First-principles data

When Sr3IrO6 [P21/c] is calculated with r2SCAN, the K$_{0}$ is 115 GPa.
We ran r2SCAN on CoAl$_{6}$ [Cmcm] and found that its mean atomic volume is 14.7 Å³/atom.
When Ta$_{2}$Te$_{2}$S [P2$_{1}$/m] is calculated with Eliashberg theory (on r2SCAN's linear response, with PBEsol's spin-orbit correction), the coherence length ξ of the defect-free superconductor from r2SCAN, with any correction for spin-orbit interaction is 89 nm, the λ$_{ep}$⟨(ħω)²⟩ is 154 meV² and the ω$_{log}$ (r2SCAN, with any SOC correction) is 9.4 meV.
We ran r2SCAN on Pd$_{2}$Se [Pnma] and found that its density is 9.70 g/cm^3, its formation energy with respect to competing phases is 103 meV/atom, its cohesive energy (E$_{coh}$) is 3.75 eV per atom and its total density of states (TDOS) at E$_{F}$ is 0.56 per eV per atom.
When Rh6Zn5Ga [C2/m] is calculated with r2SCAN, the K$_{0}$ is 199 GPa.
We ran PBEsol on iron diboride (FeB$_{2}$) [Pnma] and found that its modulus of rigidity (G) is 249 GPa and its Young's modulus (Y) is 597 GPa.
We ran r2SCAN on Ac$_{2}$MgO$_{2}$ [I4/mmm] and found that its formation energy from the elements is -2.41 eV per atom.
When SrPd$_{2}$Ga$_{2}$ [P4/nmm] is calculated with r2SCAN, the K$_{0}$ is 87 GPa.